{"formula": "amorphous HfO2 with 6.7 OH/nm²", "case": "reaction HfCl4 → HfCl3* + Cl* at a full inhibitor layer of FC6H4NH2 (bound by FC6H4NH2 + OH* → C6H5NF* + H2O; 3.3 per nm²), less one molecule per cell,, supercell area of 1.19 nm²", "xc": "ωB97M-V//r2SCAN+rVV10", "remark": "not checked against measurements; one patch of a glass that a learned potential made", "ETS − E(separated reactants) [eV]": -1.70, "surface reaction barrier starting from the adsorbed state [eV]": 1.33, "TS energy on the inhibited surface relative to that on the uninhibited surface, each at its best site [eV]": 0.84, "reaction energy from the separated reactants to the adsorbed products [eV]": -2.15}